First-principles data

hydrogen interstitial near the heterointerface of an amorphous HfO₂ film on amorphous In₃GaZn₂O₈, host a-In₃GaZn₂O₈, depth from interface 1: 6.3 Å, bonded neighbors: 1 O at q = +1, 2 In at q = -1 by TASK (remark: one site in one model; one charge is only metastable; the same calculation in HSE06 missed its lab check) → transition level above valence band of amorphous In3GaZn2O8 (+1/0) 4.16 eV
hydrogen interstitial near the heterointerface of an amorphous Al₂O₃ film on amorphous In₃GaZn₂O₈, host a-Al₂O₃, depth from interface 2: 0.2 Å, bonded neighbors: 1 O at q = +1, 1 Ga at q = -1 by HSE06 (remark: one site in one model; one charge is only metastable; this method missed its lab check) → transition level above valence band of amorphous In3GaZn2O8 (+1/-1) 3.35 eV, transition level below conduction band of amorphous In3GaZn2O8 (+1/-1) -1.09 eV, transition level above valence band of amorphous Al2O3 (+1/-1) 3.86 eV, transition level below conduction band of amorphous Al2O3 (+1/-1) 1.58 eV